Calculated properties

Compound; Space group; Method; Result
WTaRh3Al7; P312; PET-OMAD-S (machine-learned potential); "G_Hill 66.93 GPa; Young's modulus E in the Hill approximation 176.1 GPa; C11 253.4 GPa; C12 132.8 GPa; C13 92.87 GPa; C33 287.3 GPa"
Ca₂AsCl; P3m1; HSE06@PBE; calculated energy band gap 2.35 eV